At the PBEsol+D3(BJ) level, GaAlNP in P3m1 (remark: doubtful: it includes the strain energy of another functional's geometry) shows a ΔEf of -0.40 eV per atom.

At the hybrid DFT (HSE06) level, the neutral point defect Y(Ga) in Y3CuGa2Al3 in P31m (27-atom simulation cell, with respect to the elemental phases) (remark: doubtful: it includes the strain energy of another functional's geometry) shows an E_form of 3.97 eV.

According to optB88-vdW, a (110)-oriented surface of MgNbPt2 in P4/mmm (film thickness 4.0 Å) has a work function Φ of 4.54 eV.

At the DFT (PBEsol) level, a (010)-oriented surface of Hg2ZnTe3 in Cc (film thickness 6.8 Å) shows a calculated Eg (direct) of 1.011 eV.